Computed values

With r2SCAN, we obtain for Mg(Ni) in Ni-Al compound NiAl (space group No. 221) a Bader charge of Mg of 1.56 e, a magnetic moment of Mg of 0.0 μB, a relaxation volume of 9.1 Å³, a shortest Mg-Al distance of 2.61 Å and a shortest Mg-Ni distance of 2.83 Å.

Calculations on an interstitial Mg atom in sp²-bonded a-BN (charge +2, mean over cells' lowest sites) with r2SCAN (remark: the glass is a bond-switching model) yield a Bader charge of Mg of 1.74 e and a net spin moment of 0 μB.

Calculations on an extra Mg atom in amorphous Ti42C17N41 (relaxed from the largest voids, mean over sites) with r2SCAN (remark: a learned potential made the glass) yield a Bader charge of Mg (at the easiest hop's saddle) of 1.69 e, a Bader volume of Mg (at the easiest hop's saddle) of 5.3 Å³, a magnetic moment of Mg (at the easiest hop's saddle) of 0.0 μB and a distance from Mg to its nearest atom (at the easiest hop's saddle) of 2.00 Å.

Calculations on a surface Mg atom (bonded to H and 5 O; 0.1 Å above the adsorbate-free surface's top heavy atom; one of 3 alike) beside reacted trisilylamine (rearranged) on bare MgO(100) surface (coverage 0.71 per nm²) with r2SCAN on r2SCAN+rVV10 geometries (remark: other products may be lower) yield a Bader charge of Mg (ground state) of 1.67 e, a Bader charge of Mg (with the core hole, counting its charge) of 2.24 e and a range of the initial-state Mg 2p3/2 shifts over the like atoms (highest less lowest) of 0.27 eV.

Calculations on Mg_In at the (110) APB in indium arsenide InAs (space group No. 216) (after sliding sideways from the ideal structure, charge -1) with r2SCAN yield a Bader charge of Mg (on the site nearest the fault plane) of 1.55 e, a distance from Mg to its nearest atom (on the site nearest the fault plane) of 2.579 Å, a Bader charge of Mg (far from the fault) of 1.59 e and a distance from Mg to its nearest atom (far from the fault) of 2.599 Å.

With r2SCAN, we obtain for Mg on Cd's site at the intrinsic stacking fault on (111) in CdTe (space group F-43m) (charge 0) a Bader charge of Mg (on the site nearest the fault plane) of 1.60 e, a distance from Mg to its nearest atom (on the site nearest the fault plane) of 2.804 Å, a Bader charge of Mg (far from the fault) of 1.60 e, a distance from Mg to its nearest atom (far from the fault) of 2.802 Å and a relaxation volume (far from the fault) of -3.0 Å³.

Calculations on one Mg atom on suspended graphene with a tetravacancy of one C and its three nearest neighbours, mono-H-terminated at all 6 rim atoms (where it lands) with r2SCAN+rVV10 yield a Bader charge of Mg of 0.92 e, a Hirshfeld moment of Mg of 0.79 μB, a net spin moment of 2 μB and a shortest Mg-C distance of 2.38 Å.

Calculations on an Mg atom occupying an Ru site in amorphous Ru37Ta37N26 (mean over sites) with r2SCAN (remark: a learned potential made the glass) yield a Bader charge of Mg of 1.58 e, a Bader volume of Mg of 5.2 Å³, a magnetic moment of Mg of 0.0 μB and a distance from Mg to its nearest atom of 2.42 Å.

With r2SCAN, we obtain for Mg_i in a-SiN:H ([H] = 20 at.%) (charge 0, mean over cells) (remark: the glass is a bond-switching model; the guest binds to a flaw of the glass in some cells) a Bader charge of Mg (at the start of migration) of 1.73 e, a net spin moment (at the start of migration) of 0 μB, a distance from Mg to its nearest atom (at the start of migration) of 1.97 Å and a strain energy of the glass (at the start of migration) of 5.27 eV.

With r2SCAN, we obtain for densified a-SiO2 with one extra Mg atom (charge 0, mean over cells' lowest sites) (remark: the glass is a bond-switching model) a Bader charge of Mg of 1.70 e and a net spin moment of 0 μB.

Calculations on Mg interstitial in carbon-doped oxide (SiCOH) with CH3:Si = 2:3 (charge +2, mean over cells) with r2SCAN (remark: the glass is a bond-switching model) yield a Bader charge of Mg (at the start of migration) of 1.78 e, a net spin moment (at the start of migration) of 0 μB, a distance from Mg to its nearest atom (at the start of migration) of 2.04 Å and a strain energy of the glass (at the start of migration) of 2.10 eV.

With r2SCAN, we obtain for an interstitial Mg atom in organosilicate glass (SiCOH) with one methyl per three Si atoms (charge +2, mean over cells' lowest sites) (remark: the glass is a bond-switching model) a Bader charge of Mg of 1.79 e and a net spin moment of 0 μB.

Calculations on the F(N)–Mg(Ga) pair in wurtzite GaN (charge +1, atom: Mg with 3 N at 1.99 to 2.01 Å and 1 F at 2.05 Å, part of the defect) with r2SCAN yield a Bader charge of Mg (ground state) of 1.63 e.

Calculations on Mg on Al's site next to interstitial H in wurtzite AlN (space group P63mc) (charge 0, atom: Mg with 4 N at 2.01 to 2.13 Å, part of the defect) with r2SCAN yield a Bader charge of Mg (ground state) of 1.62 e.

With r2SCAN, we obtain for the Mg(Hf)–V(O) pair in monoclinic HfO2 (space group No. 14) (charge -2, on the O site with 4 Hf at 2.14 to 2.25 Å, atom: Mg with 6 O at 2.02 to 2.44 Å, part of the defect) (remark: the vacancy's electrons may be shared out unevenly) a Bader charge of Mg (ground state) of 1.70 e.

Calculations on interstitial Mg in amorphous MgSiO3 (charge +2, mean over cells) with r2SCAN (remark: a learned potential made the glass) yield a Bader charge of Mg (at the start of migration) of 1.77 e, a net spin moment (at the start of migration) of 0 μB, a distance from Mg to its nearest atom (at the start of migration) of 1.94 Å and a strain energy of the glass (at the start of migration) of 2.36 eV.

With r2SCAN, we obtain for Mg_Ta at the unstable stacking fault along the 1/2[1-11] slip path on (110) in Ta (space group No. 229) a Bader charge of Mg (on the site nearest the fault plane) of 1.52 e, a distance from Mg to its nearest atom (on the site nearest the fault plane) of 2.888 Å, a Bader charge of Mg (far from the fault) of 1.53 e, a distance from Mg to its nearest atom (far from the fault) of 2.923 Å and a relaxation volume (far from the fault) of 1.5 Å³.

Calculations on single Mg atom on S-deficient freestanding monolayer 1T-TiS2, one S atom removed from the top surface (where it lands from below) with r2SCAN+rVV10 yield a Bader charge of Mg of 1.68 e and a shortest Mg-S distance of 2.32 Å.

Calculations on the C(Si)–Mg(Si) pair in beta-Si3N4 (charge -2, atom: Mg with 4 N at 1.94 to 2.02 Å, part of the defect) with r2SCAN yield a Bader charge of Mg (ground state) of 1.63 e.

Calculations on one Mg atom on free-standing monolayer 1H-MoSe2 with two Se vacancies, one in each face and as close as they can be (where it lands) with r2SCAN+rVV10 yield a Bader charge of Mg of 1.53 e, a Hirshfeld moment of Mg of 0.00 μB, a net spin moment of 0 μB and a shortest Mg-Mo distance of 2.73 Å.

Calculations on an additional Mg atom in F-doped silica glass (SiOF) with 7% F (charge 0, mean over cells' lowest sites) with r2SCAN (remark: the glass is a bond-switching model) yield a Bader charge of Mg of 1.75 e and a net spin moment of 0 μB.